When Y$_{3}$LaO (space group P4/mmm) is calculated with BEEF-vdW, the bulk modulus B is 58 GPa. When ordered CuS$_{0.5}$Te$_{0.5}$ (space group P$\bar{4}$m2) is calculated with LDA, the bulk modulus B is 89 GPa. When ordered BaScAs$_{0.25}$P$_{0.75}$ (space group I4mm) is calculated with PBEsol, the bulk modulus B is 25 GPa. We ran PET-MAD-S 1.6 (machine-learned potential) on Nb$_{2}$W$_{3}$Ta$_{2}$ (space group R$\bar{3}$m) and found that its bulk modulus B is 171 GPa. We ran PBEsol on InCuSiGeO$_{6}$ (space group R3) and found that its bulk modulus B is 187 GPa. We ran PET-OMAD-S (machine-learned potential) on antiperovskite Mg$_{3}$NSb and found that its bulk modulus B is 84 GPa. When Ga$_{5}$InP$_{3}$As$_{3}$ (space group P3m1) is calculated with PBEsol, the bulk modulus B is 72 GPa. When Hf2PdIn (space group P4/mmm) is calculated with PET-OMat-S (machine-learned potential), the bulk modulus B is 109 GPa. We ran MACE-MPA-0 (machine-learned potential) on Pd$_{2}$CaPSi (space group I4mm) and found that its bulk modulus B is 99 GPa. When In$_{3}$CuNi$_{2}$ (space group Cmmm) is calculated with MACE-MPA-0 (machine-learned potential), the bulk modulus B is 87 GPa. We ran HSE06 on SnInIr$_{2}$ (space group P4/mmm) and found that its bulk modulus B is 205 GPa. When Ga$_{2}$InSb$_{3}$ (space group Cmc2$_{1}$) is calculated with PET-MAD-S 1.6 (machine-learned potential), the bulk modulus B is 46 GPa. We ran BEEF-vdW on HfZrTiSe6 (space group P312) and found that its bulk modulus B is 20 GPa. We ran PET-OMat-S (machine-learned potential) on ZrHfCN (space group Pmm2) and found that its bulk modulus B is 229 GPa. When AlAuHf (space group F$\bar{4}$3m) is calculated with LDA, the bulk modulus B is 144 GPa. We ran HISS on KAuO (space group I4/mmm) and found that its bulk modulus B is 34 GPa.